{"formula": "ZrAu", "sg": "P4/mmm", "case": "Ag on the Au site, 1 of 16 replaced", "xc": "r2SCAN+SOC", "density of states within about 0.4 eV of the Fermi level [states/eV per atom]": 0.951}